First-principles data

crystal & symmetry & system & method & remark & result \\
\hline
α-cristobalite SiO2(101) with 4.9 single silanols per nm² & - & Si atom (in C2H7O3Si; bonded to 3 O, and to O of the surface) of the adsorbed product of the step O-Si(nPr)(OMe)2* + H2O → O-Si(OH)(OMe)2* + C3H8 (earlier: Si(nPr)(OMe)3 binds at O-H and loses OMe as MeOH), coverage 0.61 per nm² & PBEsol ΔSCF on r2SCAN+rVV10 geometries & its lab check passed, but had no case like this; the product may have lower forms & Si 2p3/2 core-electron binding energy (CEBE) from the adsorbate-free substrate's vacuum level on a scale anchored to one measured line 108.16 eV; Si 2p3/2 core-level shift with respect to the substrate line -0.25 eV \\
low-density amorphous structure of InGaZnO$_{4}$ at 4.75 grams per cubic centimetre & - & Ga atom (neighbours O at 1.84, 1.88 and 1.92 Å; H at 1.53 Å; nearest metal In at 2.99 Å; 1.53 Å from the defect) at an O vacancy holding one H (charge -1; as H on metal; the missing O was bonded to 1 In, 1 Ga and 1 Zn; nearest metals In at 2.0 Å, Zn at 2.0 Å, Ga at 2.0 Å, Ga at 3.0 Å and Zn at 3.7 Å) & LAK on r2SCAN geometries & such values missed their lab check; a learned potential made the glass; it may ionize in a larger cell; metals trap two of the electrons, and in HSE06 such forms are almost never as stable as charge +1 & ⁷¹Ga QCC (C_Q) -30.2 MHz; EFG tensor asymmetry 0.26 \\
cubic Ru & Fm$\bar{3}$m & substitutional Be on the Ru site at the (111) intrinsic stacking fault & r2SCAN (VASP) & this method missed its lab check & Δγ per 1% of sites (dilute random solution estimate) 8.9 mJ/m² \\
beta-Si$_{3}$N$_{4}$ & P6$_{3}$/m & vanadium atom occupying a Si lattice site, charge -1, 2 unpaired electrons, no free-carrier scattering, 1e20 defects/cm³ & PBEsol (partly with r2SCAN force constants) + T-matrix and Boltzmann transport & the same calculation in r2SCAN missed its lab check on dopants that give free carriers; the defect's scattering is probably a little low; leaves out scattering by the defect's spin or reorientation; this method makes the pure crystal's conductivity far too high & mean phonon-defect scattering rate at 2 THz (force-constant perturbation only) 1.4 ns⁻¹; mean phonon-defect scattering rate at 3 THz (force-constant perturbation only) 16 ns⁻¹; mean phonon-defect scattering rate at 4 THz (force-constant perturbation only) 32 ns⁻¹; mean phonon-defect scattering rate at 6 THz (force-constant perturbation only) 190 ns⁻¹; mean phonon-defect scattering rate at 8 THz (force-constant perturbation only) 150 ns⁻¹; mean phonon-defect scattering rate at 12 THz (force-constant perturbation only) 95 ns⁻¹ \\
amorphous In-Ga oxide (In:Ga = 3:1) & - & Ga atom (neighbours O at 1.80, 1.86 and 1.87 Å; H at 1.62 Å; nearest metal In at 3.01 Å; 1.62 Å from the defect) at an O vacancy holding one H (charge +1; as H on metal; the missing O was bonded to 1 In and 2 Ga; nearest metals Ga at 1.7 Å, In at 2.2 Å, Ga at 2.4 Å, Ga at 2.7 Å and Ga at 3.5 Å) & r²SCAN & not checked against measurements; a learned potential made the glass; without the cell's charged background, about 0.2 eV higher per unit of positive charge; with the core hole its sign may differ & initial-state Ga 1s core-level binding energy shift relative to the Ga average in the defect-free film 0.23 eV; initial-state gallium 1s core-electron binding energy minus that of the same atom without the defect 0.60 eV \\
deprotonation of [CoCl$_{3}$(H$_{2}$O)$_{3}$] to [CoCl$_{3}$(OH)(H$_{2}$O)$_{2}$]⁻ and H⁺ in aqueous solution & - & - & DLPNO-CCSD(T)/CBS//B3LYP-D4 plus ωB97M-V/SMD solvation with no outer waters and a literature proton hydration energy & the same calculation in ωB97M-V/SMD missed its lab check; the method's mean absolute error on like measurements is 4.4 log units; a large T1 diagnostic; a closed shell was kept, though an open one is lower & −log K$_{a}$ at 25 °C 8.3 \\
Mo(111) with adsorbed HCOOH & - & - & detailed balance with unit sticking on r2SCAN+rVV10//rev-vdW-DF2 & the same calculation in rev-vdW-DF2 missed its lab check on binding energies & log10 of the desorption rate constant in s⁻¹ at 200 °C -3.7; log10 of the desorption rate constant in s⁻¹ at 300 °C -0.1; log10 of the desorption rate constant in s⁻¹ at 400 °C 2.4 \\
SiMe3(OH) adsorbed on Si(100)-(2×1), with one Cl on each dimer atom & - & coverage 0.85 per nm², intact & r2SCAN+rVV10 & - & deformation energy of the substrate 0.00 eV; energy cost of distorting the adsorbate from its free geometry to its adsorbed geometry 0.00 eV; interaction energy between the deformed adsorbate and the deformed surface -0.33 eV; nonlocal dispersion contribution to the adsorption energy -0.21 eV \\
Ir(111)/Ta(110)/Ir(111) heterostructure (fcc/bcc/fcc, 2 atomic planes of Ta) & - & listed from the bottom up, matched at 6:5:6 surface cells, strained by up to 0.9%, each crystal's close-packed rows turned from the last one's by 19° then 19°, the two leads twinned & LAK + Landauer transport & the same calculation in r2SCAN missed its lab check on sharp joins of pure metals; an idealized interface & areal resistance 1.50 fΩ m²; mean probability of electron backscattering at the interface 73.6 %; ballistic Landauer conductance per unit area 0.4909 ×10¹⁵ S/m² \\
cubic TaN & Fm$\bar{3}$m & vacancies created by randomly removing Ta atoms, 12.0 per 100 lattice sites, or 24% of the Ta sites & r2SCAN on PBEsol geometries & the perfect host distorts too & electronic density of states at the Fermi energy, N(E$_{F}$) 0.18 states/(eV atom) \\
orthorhombic RhSi & Pnma & B interstitial migration, at the highest saddle for diffusion in three dimensions, B next to 4 Rh and 3 Si, host Si displaced off the lattice sites & r²SCAN & rough, from a coarse k-mesh & Ω$_{rel}$ 7.6 Å3 \\
alpha-Al2O3 & R-3c & interstitial Al, charge -2, spin 1/2, about C3 symmetry, nucleus: O with 4 Al at 1.82 to 2.00 Å, 3.67 Å from the atom with the most spin, mean of 3 alike & r2SCAN on HSE06 geometries & the state is in doubt & ¹⁷O nuclear quadrupole coupling e²Qq/h 2.12 MHz; integrated spin magnetization in the atom's Voronoi volume 0.002 electrons \\
free-standing (100) slab of polar orthorhombic (Pca21) HfO$_{2}$ with 6 cation layers & - & polar axis c, with 1 × (O replaced by NH) on each face per 25 Å² cell & HSE06 on r2SCAN+rVV10 geometries & not checked against measurements; sensitive to the arrangement of H; the k-mesh can miss a band edge & two-surface average ionization energy (IE) 6.34 eV; average electron affinity (EA) of the top and bottom surfaces 1.99 eV; calculated energy gap (counting any surface states) 4.35 eV \\
single gas-phase pair of neutral Ar and I atoms & - & lowest electronic state found, spin-unrestricted & scalar-relativistic r2SCAN & - & total spin squared ⟨S²⟩ at an interatomic distance of 0.6 Å 3.76; total spin squared ⟨S²⟩ at an interatomic distance of 0.7 Å 3.76; total spin squared ⟨S²⟩ at an interatomic distance of 0.8 Å 3.76; total spin squared ⟨S²⟩ at an interatomic distance of 0.9 Å 0.75; total spin squared ⟨S²⟩ at an interatomic distance of 1 Å 0.75; total spin squared ⟨S²⟩ at an interatomic distance of 1.1 Å 0.75 \\
AlN & - & Na atom occupying an Al lattice site, charge -2, atom: N with 3 Al at 1.80 to 1.81 Å and 1 Na at 2.17 Å, 2.2 Å from the defect & r²SCAN & - & N Bader charge q (ground state) -2.36 e; Δq$_{Bader}$(N) relative to the pristine bulk 0.05 e \\
elementary step SiClF$_{3}$* → SiClF$_{2}$* + F* on the Si-terminated (011) surface of IrSi (axes b < a < c) & - & - & harmonic transition-state theory on rev-vdW-DF2 & this method missed its lab check on barriers & log₁₀ of the forward rate constant k$_{f}$ (s⁻¹) at 200 °C 5.2; log₁₀ of the forward rate constant k$_{f}$ (s⁻¹) at 300 °C 6.3; log₁₀ of the forward rate constant k$_{f}$ (s⁻¹) at 400 °C 7.2; log10 of the backward rate constant in site⁻¹ s⁻¹ at 300 °C and unit coverages -5.5; log10 of the reaction probability per gas-surface collision at 300 °C -7.0 \\